When O9Si3SnSr (space group P-6c2) is calculated with r²SCAN, the dE_g/dP is 51.7 meV/GPa, the calculated band-gap deformation potential dE_g/d ln V is -6.16 eV, the calculated slope of the minimum direct gap vs. ln(V/V0) is -6.00 eV and the bulk modulus is 119 GPa. We ran HSE on GdN4Nb2 (space group Cmcm) and found that its calculated band gap is 0.00 eV. When B2CCu2Y (space group I4/mmm) is calculated with r²SCAN, the enthalpy of formation is -0.36 eV atom⁻¹. We ran r²SCAN on Ni2Pd3Cu (space group P4/mmm) and found that its average Ni Bader charge is 0.29 e, its average Pd Bader charge is -0.27 e and its average Cu Bader charge is 0.23 e. We ran r2SCAN shifted to the HSE06 gap on barium zinc fluoride (space group I4/mcm) and found that its refractive index n (λ → ∞) is 1.49, its optical dielectric constant is 2.21, its real part of the complex refractive index at 589 nm is 1.50, its long-wavelength refractive-index anisotropy is 0.005, its birefringence at 589 nm is 0.005 and its νd is 86. In the lab, BaZnF4 (Cmc21) shows a refractive index of 1.524 (at 530 nm, greatest principal value). When Ga2Ir3Nb (space group P4/mmm) is calculated with r²SCAN, the average Nb Bader charge is 1.32 e, the average Ir Bader charge is -1.02 e and the average Ga Bader charge is 0.87 e. When NbO5Ta (space group Cc) is calculated with r²SCAN, the energy spacing of the two uppermost valence bands is 0.14 eV. We ran r2SCAN shifted to the HSE06 gap on AlBaIO6 (space group P312) and found that its direct-transition absorption onset at α = 1 × 10⁴ cm⁻¹ is 5.32 eV, its calculated energy difference ΔE (absorption onset minus band gap) is 0.55 eV, its direct-transition absorption onset at α = 10 × 10⁴ cm⁻¹ is 5.65 eV, its direct-transition absorption coefficient α(589 nm) is 0.00 per μm and its ideal solar conversion efficiency of a 0.5 micron thick PV cell without phonon-assisted absorption is 0.0 %. We ran r2SCAN+rVV10 shifted to the HSE06 gap on CeCsLiS3 (space group P21/m) and found that its index of refraction at 589 nm along a principal axis tilted 27° from a is 2.19, its index of refraction for b-polarized light (589 nm) is 2.55 and its index of refraction at 589 nm for light polarized 46° from the c-axis is 2.57. When Sr7Y6SeF30 (space group R-3) is calculated with HSE, the calculated lowest direct bandgap is 6.44 eV and the calculated Eg^SOC is 6.35 eV. When As2MgPd3 (space group C2/m) is calculated with r²SCAN, the D(EF) is 0.32 per eV per atom. We ran r²SCAN on Ba2O4Rh (space group I4/mmm) and found that its dip position in the reflection spectrum is 400 nm and its minimum reflectance of the dip is 13 %. When BaPdAuSb2 (space group P21/m) is calculated with r2SCAN+rVV10, the width of the photon-energy range with hyperbolic dispersion is 0.00 eV and the average interband ε₂ between 800 and 2500 nm is 32. When La2Pd3AuGe4 (space group P-4m2) is calculated with r²SCAN, the mean atomic volume is 19.8 Å³ per atom. We ran r2SCAN+rVV10 on Ca3La3S8Y (space group R-3m) and found that its mean atomic volume is 25.3 Å³ per atom. We ran r²SCAN on Ga4MgSn3Sr2 (space group P-4m2) and found that its width of the photon-energy range with hyperbolic dispersion is 0.05 eV and its average interband ε₂ between 800 and 2500 nm is 33.